DFT results

With RPBE, we obtain for the (110) surface of Th2Zr3Si4 (P21/c) an adsorption energy of whole N2 in RPBE of -1.99 eV. Calculations on Mg2Hg7 (P-3m1) with r²SCAN yield a net magnetic moment of 0.00 μB per atom. As measured, Al7C3N3 (P63mc) has a density of 3.046 g/cm³. Calculations on Al7C3N3 (P63mc) with r²SCAN yield a density of 3.08 g/cm³, an energy above competing phases of 110 meV/atom, a cohesive energy of 5.56 eV/atom and a states at Fermi level of 0.10 per eV per atom. Calculations on Ni2SnO4 (Fd-3m) with r2SCAN+U yield a computed least direct gap of 1.31 eV. With r²SCAN, we obtain for LuZr5Ge4 (P4/m) (remark: the magnetic order is undecided) a largest atomic moment of 0.10 μB, a magnetisation of 0.05 T, a size of the spin polarisation at Fermi level of 11 % and a lead of parallel spins over the best other order of 2 meV per magnetic atom. With r²SCAN, we obtain for Zr4PdCd (P4/mmm) a formation energy of -0.31 eV per atom. With r²SCAN, we obtain for NaInSb (P-3m1) a net magnetic moment of 0.00 μB per atom. With HSE06, we obtain for BaLaGa3O7 (Cmm2) a net magnetic moment of 0.00 μB per atom. With r²SCAN, we obtain for Th5Al6 (Cmmm) (remark: the magnetic order is undecided) a largest atomic moment of 0.18 μB, a magnetisation of 0.00 T, a size of the spin polarisation at Fermi level of 0.00 % and a lead of parallel spins over the best other order of -2 meV per magnetic atom. With r²SCAN, we obtain for GeSi2As3 (C2/m) a computed band gap of 1.15 eV. Calculations on MgNi6Ga6 (Immm) with r²SCAN yield a computed band gap of 0.00 eV. Calculations on BiCoC3O3 (I41/amd) with r2SCAN+rVV10 yield a bulk modulus of 14 GPa.